First-principles data

DFT (LDA) gives the (10-11) surface of AlB2-type TaB2 (space group P6/mmm) a workfunction of 4.75 eV. Experiment gives TaB2 (P6/mmm) a work function of 4.09 eV (298 K).

DFT-r2SCAN predicts that the (211) surface of Y2CdGe2 (space group P4/mbm) has a workfunction of 3.69 eV.

DFT-r2SCAN predicts that Ti5Si3C (10-10) (space group P6_3/mcm) has a workfunction of 4.57 eV.

r2SCAN+rVV10 gives Ba3Pd2Cu (201) (space group Pnma) a workfunction of 2.65 eV.

DFT-r2SCAN predicts that BaPt2 (100) (space group Fd-3m) has a workfunction of 2.84 eV.

DFT-r2SCAN gives Y6Ir5 (001) (space group I4/mmm) a workfunction of 3.75 eV.

DFT-r2SCAN gives the (40-1) surface of Fe2Co13 (space group C2/m) a workfunction of 4.70 eV.

DFT-r2SCAN predicts that Mo2BC (101) (space group Cmcm) has a workfunction of 4.45 eV.

DFT-PBEsol gives Ni8Si (211) (space group I4/mmm) a workfunction of 4.70 eV.

DFT-r2SCAN gives the (001) surface of BaMgSi (space group P4/nmm) a workfunction of 1.58 eV.

DFT-r2SCAN predicts that BaPd2SnSb (103) (space group P2_1/m) has a workfunction of 3.59 eV.

DFT-r2SCAN predicts that TbMo2Al4 (112) (space group I4/mmm) has a workfunction of 4.03 eV.

DFT-r2SCAN gives Mg2RhIn5 (001) (space group Cmcm) a workfunction of 3.98 eV.

DFT-r2SCAN predicts that Zr6CuBi2 (10-10) (space group P-62m) has a workfunction of 3.79 eV.

DFT-r2SCAN predicts that Y2GaGe2 (011) (space group Immm) has a workfunction of 3.87 eV.

DFT-r2SCAN gives La2Rh4In3 (041) (space group Cmce) a workfunction of 3.46 eV.